DFT results

| compound | symmetry | system | method | remark | calculated Eg [eV] | experiment |
|---|---|---|---|---|---|---|
| CaC2-type BaO2 | - | +1.6% biaxial strain in the (100) plane, other dimensions held | PBEsol | - | 2.1 | - |
| calcium lanthanum tantalum oxide (Ca2LaTaO6) | #25 | - | HSE06 | - | 3.6 | - |
| Pt4GeV | #187 | - | PBEsol | - | 0.0 | - |
| magnesium indium aluminum oxide (MgInAlO4) | #160 | +2% uniaxial strain along [1-100], other dimensions held | HSE06 | - | 4.1 | - |
| intermetallic LiAu2PbSn2 | #160 | - | r2SCAN | - | 0.0 | - |
| zinc sulfide (ZnS) | #186 | +1.5% uniaxial strain along [0001] | PBEsol | - | 2.0 | unstrained ZnS (β, F-43m): band gap 3.66 eV |
| silver lead telluride (Ag2PbTe3) | #9 | - | PBEsol | - | 0.0 | - |
| scandium gallium aluminum nitride (ScGaAl2N4) | #111 | - | PBEsol | - | 3.0 | - |
| GaB2Sb2P | #38 | - | rVV10 | - | 0.0 | - |
| intermetallic Pt2CuAl6 | #164 | at 6 GPa | LDA | - | 0.0 | - |
| scandium titanium oxide (Sc2Ti2O7) | #12 | +1.5% biaxial strain in the (010) plane | GLLB-SC | - | 6.2 | - |
| titanium vanadium silicide (TiVSi2) | #25 | +2.4% biaxial strain in the (010) plane | TPSS | - | 0.0 | - |
| WMoS4 | - | sheet, +2% uniaxial strain in its plane, at right angles to a shortest lattice vector | PBE | - | 1.7 | - |
| rubidium mercury fluoride (RbHgF3) | #221 | +1% biaxial strain in the (001) plane | HSE06@PBE | - | 2.5 | - |
| intermetallic PtAl2 | #164 | - | PBE | - | 0.0 | PtAl2 (Fm-3m): band gap 0 eV (a metal, no gap) |
| scandium indium oxide (ScInO3) | #194 | - | PBEsol | - | 2.1 | - |
| ScInSiGeO7 | #1 | +1.2% biaxial strain in the (001) plane | r2SCANh | - | 4.9 | - |
| indium aluminum oxide (InAlO3) | #155 | +2% biaxial strain in the (10-10) plane, other dimensions held | HSE06@PBE | - | 3.9 | - |
| ordered Sn0.5Ge0.5O2 | #31 | +2% biaxial strain in the (010) plane | PBE+D3 | - | 0.5 | - |
| zincblende AlSb | - | -3% uniaxial strain along [001] | B3LYP | - | 2.2 | unstrained AlSb (zincblende, F-43m): band gap 1.63 eV |
| NiCo2S4 | Fd-3m | +1.5% biaxial strain in the (001) plane, other dimensions held | PBEsol | - | 0.0 | unstrained NiCo2S4 (spinel, Fd-3m): band gap 0 eV (metallic, no gap) |
| intermetallic Mg2Sn | #225 | on the lattice of Mg2Pb | vdW-DF-cx | - | 0.0 | unstrained Mg2Sn (antifluorite, Fm-3m): band gap 0.21 eV (298 K) |
| WGe2SiO8 | #5 | - | HSE06@PBE | - | 2.7 | - |
| InCl2 | Pnna | - | HSE06@PBE | - | 3.5 | - |
| indium antimonide (InSb) | - | 2D sheet | PBE+D3(BJ) | - | 0.0 | - |
| manganese iron antimonide (MnFeSb) | #189 | - | PBEsol | - | 0.0 | - |
| lithium fluoride (LiF) | #225 | - | HSE06@PBE | - | 11.4 | band gap 13.6 eV (NaCl structure) |
| barium niobium tin oxide (Ba2NbSnO6) | #123 | +1.6% biaxial strain in the (110) plane | PBE | - | 0.0 | - |
| tetragonal perovskite PbTiO3 | - | +3% uniaxial strain along [110], other dimensions held | GW (G₀W₀@PBE) | - | 3.7 | - |
| ordered In0.5Al0.5Sb | #160 | - | WC | - | 0.4 | - |
| Li2BiSbO6 | R3 | +1.6% biaxial strain in the (0001) plane | PBE0@PBE | - | 3.7 | - |
| alpha-SnS | - | -3% biaxial strain in the (100) plane | rev-vdW-DF2 | doubtful: the gap is so narrow that the bands may be crossed or inverted | 0.0 | unstrained SnS (orthorhombic, Pnma): band gap 1.1 eV (approximate) |